1. Y<sub>2</sub>AtCl<sub>2</sub> [#12]: r²SCAN+rVV10 conduction-band effective mass along b 0.90 m₀, conduction-band effective mass at 3° from the c axis 1.5 m₀, effective mass of electrons at an angle of 3° to the normal of the (100) plane 9.1 m₀
2. Cs2PbBr2F2 [I4/mmm]: r²SCAN+rVV10 ab-plane effective electron mass 0.60 m₀, electron m* (∥ c) 1.5 m₀